Calculated properties

| crystal | case | theory | remark | O 1s BE shift (initial state only) vs. mean O BE of the defect-free film [eV] | initial-state O 1s core-level binding energy shift relative to the same atom in the defect-free structure [eV] |
|---|---|---|---|---|---|
| InGaZnO4 (amorphous, low density, 5.24 g/cm³) | O atom (bonded to 2 Ga and 1 Zn; 3.59 Å from the defect) at an O vacancy (charge 0; the missing O was bonded to 1 In, 2 Ga and 1 Zn; nearest metals Zn at 1.7 Å, Ga at 1.8 Å, Ga at 1.9 Å, In at 2.5 Å and Zn at 3.7 Å) | r²SCAN | not checked against measurements; a learned potential made the glass; with the core hole its sign may differ | -0.38 | -0.29 |